First-principles data

tantalum(V) oxide (C2/m) by r²SCAN -> computed band gap 3.61 eV [experiment: Ta2O5 (phase not stated): band gap 3.9 eV]